Q: What does PET-OMAD-S (machine-learned potential) give for NbLi in Pmma?
A: The formation enthalpy is 0.5 eV/atom.

Q: What does r2SCAN give for PtPdNi$_{2}$Si$_{2}$Ge$_{2}$ in No. 6?
A: The formation enthalpy is -0.4 eV/atom.

Q: What does MACE-MPA-0 (machine-learned potential) give for Pb$_{2}$SnTiO$_{6}$ in No. 14?
A: The formation enthalpy is -2.0 eV/atom.

Q: What does LDA give for TaNbV$_{4}$ in No. 216 (remark: doubtful: it includes the strain energy of another functional's geometry)?
A: The formation enthalpy is -0.1 eV/atom.

Task: estimate the r2SCAN result for Hf$_{4}$Al$_{2}$CN in No. 164 (remark: doubtful: it includes the strain energy of another functional's geometry).
Answer: formation enthalpy -1.0 eV/atom

Task: estimate the rVV10 result for ZrPtSe$_{2}$Te$_{2}$ in No. 10 (remark: doubtful: it includes the strain energy of another functional's geometry).
Answer: formation enthalpy -0.6 eV/atom

Q: What does PBEsol give for CuSe in P63mc?
A: The formation enthalpy is -0.1 eV/atom.
Experimentally, CuSe (P63/mmc) has a formation enthalpy of -39.5 kJ/mol (298 K).

Q: What does PBE+SOC give for MgBe$_{4}$SSe$_{4}$ in No. 44 (remark: doubtful: it includes the strain energy of another functional's geometry)?
A: The formation enthalpy is -0.9 eV/atom.

Task: estimate the LDA result for TiZrC2 in P4/mmm.
Answer: formation enthalpy -0.8 eV/atom

Task: estimate the rev-vdW-DF2 result for Al3B3N5Sb in P3m1 (remark: doubtful: the cells may differ in a second way, such as a distortion that only some of them made, so their differences needn't come from the stated change).
Answer: formation enthalpy -0.4 eV/atom

Task: estimate the PBE result for AuNiO$_{2}$ in No. 194.
Answer: formation enthalpy -0.6 eV/atom

Q: What does PBEsol give for Pb$_{4}$Cd$_{4}$S$_{7}$Se in No. 8?
A: The formation enthalpy is -0.5 eV/atom.

Q: What does PBE+D3(BJ) give for Pt4SSe4Te3 in Cm?
A: The formation enthalpy is -0.4 eV/atom.

Q: What does PBEsol give for HfTaNbC$_{3}$ in No. 164 (P$\bar{3}$m1 atomic arrangement with 33% mixed pairs) (remark: doubtful: it includes the strain energy of another functional's geometry)?
A: The formation enthalpy is -0.8 eV/atom.

Q: What does PET-OMat-S (machine-learned potential) give for PdAu$_{7}$ in No. 225?
A: The formation enthalpy is -0.1 eV/atom.

Task: estimate the PBE+U result for Tl$_{6}$Ti$_{2}$VF$_{18}$ in No. 164.
Answer: formation enthalpy -2.9 eV/atom

Q: What does optB88-vdW give for MoReS$_{2}$Se$_{2}$ in No. 156?
A: The formation enthalpy is -0.6 eV/atom.

Task: estimate the WC result for TiCoSi in No. 62.
Answer: formation enthalpy -0.9 eV/atom

Q: What does LDA give for Ba2BiNbO6 in Pmm2 (remark: doubtful: it includes the strain energy of another functional's geometry)?
A: The formation enthalpy is -2.8 eV/atom.

Task: estimate the PBEsol result for In$_{2}$AgCuCl$_{8}$ in No. 81.
Answer: formation enthalpy -0.9 eV/atom

Q: What does PBE+D3(BJ) give for BiGaSeTe$_{2}$ in No. 160?
A: The formation enthalpy is -0.2 eV/atom.

Q: What does PBE+D3 give for LiAgO in No. 139?
A: The formation enthalpy is -1.1 eV/atom.

Task: estimate the PBE+U result for LiNi$_{2}$F$_{6}$ in No. 102.
Answer: formation enthalpy -2.4 eV/atom

Task: estimate the SevenNet-0 (machine-learned potential) result for GeHf$_{2}$N$_{4}$ in No. 160.
Answer: formation enthalpy -1.1 eV/atom